Calculated properties

[r²SCAN] CaZn2Ga2 (space group I4/mmm): DOS at the Fermi level = 0.31 per eV per atom
[r²SCAN] Au4Ga4Sn3 (space group Immm): abs. cross section per particle volume (small sphere in water, 400–700 nm) = 7.3 μm²/μm³, abs. cross section per particle volume (small sphere in water, 700–1350 nm) = 1.9 μm²/μm³
[r²SCAN] Sr2NiPdIn4 (space group Amm2): interband ε2 at 3 eV = 12, interband ε2 at 5 eV = 4.2
[r²SCAN] Ti3Ir2Zn (space group P-3m1): perceptual lightness L* = 75, CIELAB a* (+ red, − green) = 7, b* value = 3, CIELAB chroma = 7